Simulation summary

Calculations on CoZn4Zr (space group Pmma) with DFT-r2SCAN yield a log moment slope with log volume of 6.10 and a hydrostatic bulk modulus of 116 GPa.

With r2SCAN+SOC, we obtain for Cu3Na3P2 (space group R-3m) a valence spin splitting of 0.00 meV, a valence spin splitting coefficient α of 0.00 eV Å, a conduction spin splitting of 0.00 meV and a conduction spin splitting coefficient α of 0.00 eV Å.

Calculations on As5SeY6 (space group C2/m) with DFT-r2SCAN yield a nearest neighbours (Y–As) of 2.86 Å and a nearest neighbours (Y–Se) of 2.95 Å.

Calculations on calcium fluorotitanate (space group R-3) with DFT-HSE06 yield a computed least direct gap of 7.20 eV and a computed band gap with spin-orbit coupling of 7.18 eV.

Calculations on O6PtSrU (space group P-31c) with DFT-r2SCAN yield a volume of 15.2 Å³ per atom.

Calculations on In6IrMg2Sc2 (space group P4/mmm) with DFT-r2SCAN yield a permittivity at 633 nm (ε1) of -4.4 and a permittivity at 633 nm (ε2) of 22.

With DFT-r2SCAN, we obtain for Ag2F5In (space group Cmcm) a nearest neighbours (In–F) of 2.04 Å and a nearest neighbours (Ag–F) of 2.32 Å.

Calculations on Cl6Cs2RbRh (space group Fm-3m) with r2SCAN+SOC yield a valence spin splitting of 0.00 meV, a valence spin splitting coefficient α of 0.00 eV Å, a conduction spin splitting of 0.00 meV and a conduction spin splitting coefficient α of 0.00 eV Å.

Calculations on Bi2CSc4 (space group I4/mmm) with DFT-r2SCAN yield an interband ε2 (3 eV) of 13 and an interband ε2 (5 eV) of 10.

Calculations on Ba2Ca2Cu3HgO8 (space group P4/mmm) with DFT-r2SCAN yield an electron density of states mass of 1.1 m_e, an effective density of conduction states at 300 K of 2.9e+19 per cm³, a distance to the next conduction band of its spin of 0.02 eV, a hole mass of 0.47 m_e, a hole density of states mass of 1.5 m_e and an effective density of valence states at 300 K of 4.6e+19 per cm³.

With r2SCAN+rVV10, we obtain for monofluorosilane (space group P21/c) a distance to the next valence band of 0.00 eV.

Calculations on AlIn2La8 (space group C2/m) with DFT-r2SCAN yield an electrons per atom (filled shells, La 5d) of 2.2, a band centre from the Fermi level (filled shells, La 5d) of -1.16 eV, an electrons per atom (filled shells, La 4f) of 0.1, a band centre from the Fermi level (filled shells, La 4f) of -0.80 eV, an electrons per atom (filled shells, In 5s) of 1.1 and a band centre from the Fermi level (filled shells, In 5s) of -5.38 eV.